We ran HSE06@PBE on the (110) face of α-cristobalite GaPO4 (film 14.5 angstroms in thickness) and found that its electron affinity (EA) is 3.6 eV.